Simulation summary

3C-silicon carbide in No. 216, under uniaxial strain of -1% in the [110] direction | LDA | conduction-band effective mass: 0.28 m_0; vs experiment: unstrained SiC (zincblende, F-43m): electron mass 0.31 m_e
InScY₂N₄ in No. 99 | PBEsol | conduction-band effective mass: 0.21 m_0
ZnMgO₂ in No. 115, -1.6% (100) biaxial strain | PBE | conduction-band effective mass: 0.26 m_0
InAl2PAs2 in I-4m2, +1.5% biaxial strain in the (001) plane, other dimensions held | LDA | conduction-band effective mass: 0.09 m_0
Rb2NaRhF6 in Fm-3m | LDA (VWN) | conduction-band effective mass: 1.81 m_0
ZnPbS₂ in No. 115 | PBEsol | conduction-band effective mass: 0.34 m_0
w-boron nitride in No. 186 | GFN1-xTB (tight binding) (remark: doubtful) | conduction-band effective mass: 1.34 m_0
Ge₂STe in No. 160, +1.5% (0001) biaxial strain | mBJ | conduction-band effective mass: 0.26 m_0
Ga₃Sr₃SiGe₂H₃ in No. 146 | r²SCAN | conduction-band effective mass: 0.27 m_0
antifluorite lithium selenide in No. 225 | r²SCAN+D4 | conduction-band effective mass: 0.37 m_0
SnSi₅ in No. 119 | LAK | conduction-band effective mass: 0.31 m_0
K2NiF4-type Cs2CdCl4 in I4/mmm | WC | conduction-band effective mass: 0.51 m_0
zinc-blende InP in F-43m | r²SCAN+SOC | conduction-band effective mass: 0.08 m_0; vs experiment: electron mass 0.077 m_e (zincblende, 300 K)
CdMgSe₂ in No. 156 | MS2 | conduction-band effective mass: 0.16 m_0
cristobalite-type boron arsenate | PBEsol | conduction-band effective mass: 0.67 m_0
zinc-blende cadmium telluride in No. 216, +1.5% (001) biaxial strain | LDA | conduction-band effective mass: 0.05 m_0; vs experiment: unstrained CdTe (zincblende, F-43m): electron mass 0.1 m_e (300 K)
cubic ceria, under biaxial strain of +1.5% in the (001) plane, other dimensions fixed | PBEsol (remark: doubtful) | conduction-band effective mass: 3.33 m_0
anatase TiO2 in I41/amd, at 2.5 GPa | LDA | conduction-band effective mass: 0.50 m_0; vs experiment: TiO2 (anatase, I41/amd) at ambient pressure: electron mass 1 m_e (approximate)
Li₂ClF in No. 123 | LDA | conduction-band effective mass: 0.51 m_0
AlGaP₂ in No. 156 | PBEsol | conduction-band effective mass: 0.28 m_0
Zn₂MgSe₂Te in No. 156, same cell size and shape as CdZn₂Se₂Te | PBE | conduction-band effective mass: 0.11 m_0
GaBP₂ in No. 156 | r²SCAN | conduction-band effective mass: 0.31 m_0
In₂BP₃ in No. 119 | SCAN | conduction-band effective mass: 0.32 m_0
rorisite (CaFCl) in P4/nmm, -3% biaxial strain in the (001) plane | r²SCAN | conduction-band effective mass: 0.67 m_0